Q: What does r2SCAN+U+rVV10 give for CaCl₂Co₂O₈Te₃ (P2₁/c, monoclinic)?
A: The net magnetization is 0.0 Bohr magnetons per atom.

Q: What does r2SCAN+rVV10 give for LiLaTe2 (P3m1)?
A: The net magnetization is 0.0 Bohr magnetons per atom.

Task: estimate the r²SCAN result for Gd3TiO6 (Ia-3) (remark: the magnetic order is undecided).
Answer: net magnetization 0.6 Bohr magnetons per atom

Q: What does PBEsol give for LiNbO3-type FeO₃Sc (R3c, rhombohedral) (remark: the magnetic order is undecided)?
A: The net magnetization is 0.0 Bohr magnetons per atom.